1L-HfOI$_{2}$ in the NbOI$_{2}$-type phase, relaxed from a polar initial structure; DFT-r2SCAN (remark: not checked against measurements; it has no polar well); periodicity along the metal-oxygen chain axis 3.963 Å; lattice parameter along the halogen-bridged axis 8.225 Å; thickness between the outermost atomic planes 4.14 Å; metal pairing distortion, long minus short metal–metal distance across the halide bridges 0.000 Å
1L-NbOI$_{2}$ (NbOI$_{2}$-type), ε = -2% along the halide-bridged direction, metal-oxygen chain axis held fixed, relaxed from a polar initial structure; r2SCAN+rVV10 (remark: not checked against measurements); periodicity along the metal-oxygen chain axis 3.894 Å; lattice parameter along the halogen-bridged axis 7.361 Å; thickness between the outermost atomic planes 4.63 Å; metal pairing distortion, long minus short metal–metal distance across the halide bridges 1.230 Å; in-plane component of the 2D polarization 116 pC/m; metal-ion effective charge averaged over its polar off-centering 9.6 e
an NbOI2-type monolayer of HfOCl2, relaxed from a polar start; DFT (LDA) (remark: not checked against measurements; it has no polar well); periodicity along the metal-oxygen chain axis 3.915 Å; lattice parameter along the halogen-bridged axis 7.282 Å; thickness between the outermost atomic planes 3.45 Å; metal pairing distortion, long minus short metal–metal distance across the halide bridges 0.000 Å